Calculations on the (100) surface of InBAsP [Pmn21] (5.5 Å film) with PET-MAD-S 1.6 (machine-learned potential) yield a surface formation energy of 0.76 J m⁻².